When tetragonal HZO (P-4m2) (+1.12% [110]/[001] shear strain) is calculated with GW (G₀W₀@PBEsol), the theoretical minimum direct energy gap is 6.051 eV.